First-principles data

CrPd6Au5 [P2/m] by r2SCAN -> states at the Fermi level per eV per atom of its element (Cr 3d) 1.89, states at the Fermi level per eV per atom of its element (Pd 4d) 0.76, states at the Fermi level per eV per atom of its element (Au 5d) 0.18
LaZrZn4 [P6/mmm] by r2SCAN -> states at the Fermi level per eV per atom of its element (La 5d) 1.13, states at the Fermi level per eV per atom of its element (La 4f) 0.088, states at the Fermi level per eV per atom of its element (Zr 4d) 1.16, states at the Fermi level per eV per atom of its element (Zn 3d) 0.015